Calculated properties

Compound; Case; Theory; Remark; Result
gaseous Ga(C2H5)2Br; -; ωB97X-D3(BJ); -; dipole moment 2.95 D
gaseous Nb(O)Et3; name: triethyloxoniobium; ωB97M-V without VV10//ωB97X-D3(BJ); -; dipole moment 3.09 D
gaseous Al(GeH3)(CH3)2; -; ωB97X-D3(BJ); -; dipole moment 1.67 D
gaseous La(C12H22NO2)3 (C12H22NO2 has SMILES CCC(C=C([O-])C(C)(C)C)=NCCOC); from the P-1 crystal, 2 f.u. per primitive cell, hypothetical, assumed isostructural with the Nd analogue; rev-vdW-DF2; -; "dipole moment 2.20 D; mean La-O bond length 2.534 Å; mean La-N bond length 2.641 Å"
gaseous AlC12H33OSi3, the monomer of Al2(C4H11OSi)2(CH2SiMe3)4 (C4H11OSi has SMILES C[Si](C)(C)C[O-], CH2SiMe3 has SMILES C[Si](C)(C)[CH2-]); from the P-1 crystal, 2 f.u. per primitive cell, hypothetical, assumed isostructural with the Ga analogue; rev-vdW-DF2; -; "dipole moment 1.06 D; lowest harmonic wavenumber 26 cm-1"
gaseous NiI2; -; ωB97X-D3(BJ); -; dipole moment 0.00 D
gaseous NbH2Cp2(OH); -; ωB97X-D3(BJ); -; dipole moment 2.41 D
gaseous RuH(C2H5)CpF(CO); -; ωB97X-D3(BJ); a species has a lower, rearranged form; dipole moment 4.80 D
gaseous In2(C4H11OSi)2(CH2SiMe3)4 (C4H11OSi has SMILES C[Si](C)(C)C[O-], CH2SiMe3 has SMILES C[Si](C)(C)[CH2-]); from the P-1 crystal, 2 f.u. per primitive cell, hypothetical, assumed isostructural with the Ga analogue; rev-vdW-DF2; -; "dipole moment 0.00 D; lowest harmonic wavenumber 1 cm-1; mean In-O bond length 2.210 Å; mean In-C bond length 2.176 Å"
gaseous Ti(PH2)F3; -; ωB97X-D3(BJ); -; dipole moment 0.83 D
gaseous Fe(C6H4N)(C5H5) (C6H4N has SMILES [N-]=C=C1C=CC=C1); from the P212121 polymorph, 4 formula units per primitive cell; rev-vdW-DF2; -; "dipole moment 5.01 D; lowest harmonic wavenumber 39 cm-1; mean Fe-C bond length 2.033 Å"
gaseous MoO(Si(CH3)3(O))Br2Cl; -; ωB97X-D3(BJ); -; dipole moment 4.77 D
gaseous Rh(CH2CHCH2)2(CH3S); -; ωB97X-D3(BJ); -; dipole moment 3.94 D
gaseous RhCl3(CO); -; ωB97X-D3(BJ); -; dipole moment 1.92 D
gaseous Dy(bipy)(hfac)3; from the P21/c polymorph, 8 formula units per primitive cell, treated with an ordered model of its disorder; rev-vdW-DF2; -; "dipole moment 10.58 D; mean Dy-O bond length 2.323 Å; mean Dy-N bond length 2.519 Å"
gaseous BF2CH3; -; ωB97X-D3(BJ); -; dipole moment 1.74 D